Simulation summary

At the HSE06 level, a (122)-oriented ZnBeTe₂ surface (space group Pmn2₁, no. 31) (terminated by Te over Zn₂Be₂Te₂, from the bulk band edges) shows an E_vac − E_CBM of 2.87 eV.